At the DFT-PBEsol level, Zr6C2PN (space group R3, rhombohedral) (remark: doubtful: it includes the strain energy of another functional's geometry) shows an E$_f$ of -0.99 eV atom⁻¹.

According to DFT-PBEsol, Hg substituting for Al in LaAlO3 (space group I4/mcm) (1 in 8) has an energy of substitution of 10.65 eV.

According to PBEsol+D3, a 2D slab of Ga$_2$SeTe (space group R3m) (number of layers: 4) has a cleavage energy E$_{cl}$ of 0.35 J/m².

At the DFT-PBE level, rhombohedral KNbO3 (space group R3m) shows a static dielectric constant κ of 27.7. As measured, KNbO3 (Amm2) has a static permittivity of 1000 (single crystal, component paired with r42).

At the DFT-PBE level, Bi incorporated on the Te sublattice in a sheet of SeTeZr (biaxial strain ε$_∥$ = -2%, Bi doping level 25%) shows a thickness d from the bottommost to the topmost atom of 3.734 angstrom, a ⟨d⟩ from the doped site to its 3 NNs of 3.121 angstrom and a relative change in area per atom of 0.000 %.

According to DFT-PBEsol, the (11-20) face of AsGa$_3$P$_2$ (space group P3m1) (5.8 Å thick film) has a CBM depth below vacuum of 5.01 eV.

According to DFT-PBEsol, the (100) surface of TaPtSi2 (space group Pmn21) (3.5 Å film) has a γ$_{surf}$ of 1.75 J/m².

According to DFT (LDA), Sb incorporated on the Si sublattice in C$_2$SiTi (space group R3m) (ε$_{biaxial}$ = -1%, strain plane (0001) in the ordered-cell basis, doping level 1/16) (remark: doubtful: it includes the strain energy of another functional's geometry) has an energy of substitution of 2.81 eV.

According to DFT-PBEsol, Zn incorporated on the Al sublattice in CsCl-type AlNi (substituted fraction x = 1/16) has an energy of substitution of 0.78 eV.

According to LAK, O$_2$Ti (space group P3$_1$21) (remark: doubtful: it includes the strain energy of another functional's geometry) has an E$_f$ of -3.26 eV atom⁻¹. When O2Ti (phase not stated) is measured, the formation enthalpy is -939.7 kJ/mol (298.15 K).

According to MACE-MPA-0 (machine-learned potential), the (10-11) surface of Ni6MoSi6 (space group P6/mmm) (11.0 Å film) has a γ$_{surf}$ of 1.87 J/m².

According to SCAN, B$_4$NbSc (space group Pmmm) has an electronic DOS in a window of about ±0.4 eV centered on the Fermi energy of 0.128 states/eV per atom.

According to DFT (LDA), the (11-20) face of PdPtTe$_2$ (space group R3m) (6.0 Å thick film) has a calculated band gap of 0.00 eV.

According to DFT-PBE, Pb$_3$S$_3$Se$_2$Sn$_3$Te (space group Cm) has an atomic volume of 28.4 A^3/atom.

According to DFT-PBEsol, Sn incorporated on the W sublattice in HfN$_2$W (space group P-6m2) (substituted fraction x = 1/9) has an electronic DOS in a window of about ±0.4 eV centered on the Fermi energy of 0.175 states/eV per atom.

According to r2SCAN+rVV10, a 2D slab of rhombohedral S$_2$W (number of layers: 2) (remark: doubtful) has an average electron effective mass of 0.63 m0.